NbMoS2Se2 (space group P3m1) | DFT-LDA | near-Fermi-level density of states (DOS, window half-width ≈ 0.2 eV): 0.462 states/eV per atom
TaNb3N4 (space group R-3m) | GGA-PBEsol | near-Fermi-level density of states (DOS, window half-width ≈ 0.2 eV): 0.440 states/eV per atom